compound, space group, method, result
Cs3Ag2CuF9, P-3m1, DFT (r2SCAN), computed band gap 0.0 eV
LuBe13, Fm-3c, DFT (r2SCAN), field gradient Vzz (Lu) 0.00 ×10²¹ V/m²
SrCuScTe2Se, Cmcm, r²SCAN+rVV10, computed band gap 0.5 eV
CuAg2In2, C2/c, DFT (r2SCAN), mean Bader charge (Cu) -0.10 e; mean Bader charge (Ag) -0.20 e; mean Bader charge (In) 0.24 e